{"compound": "triclinic Au₃Cu₇Ga₄", "space_group": "P1̄", "system": "neutral vacancy on the Ga sublattice (V_Ga) (next to 4 Au and 6 Cu), 28-atom cell, from the pure elements", "method": "MS-B86bl", "remark": "doubtful: it includes the strain energy of another functional's geometry", "defect formation enthalpy ΔHf [eV]": 1.19}
{"compound": "rhombohedral Pb₃CdSnS₅ (112̄0)", "space_group": "R3m", "system": "4.1 Å film", "method": "GGA-PBEsol", "electron affinity (EA) [eV]": 3.17}